Q: What does DFT (PBE) give for AlNiFeAg (F-43m)?
A: The formation energy per atom is 0.00 eV per atom.

Task: estimate the PBE+U result for LiBaMnF6 (Cc).
Answer: V/N 15.5 A^3/atom

Task: estimate the DFT (PBE) result for a sheet of CoBr2 (+1.5% biaxial strain in its plane).
Answer: net magnetic moment μ 1.00 μ_B/atom

Task: estimate the DFT (PBEsol) result for a 2D form of ordered Hf0.5Zr0.5Se2 (+2% in-plane biaxial strain) (remark: doubtful).
Answer: electron effective mass 0.32 m_e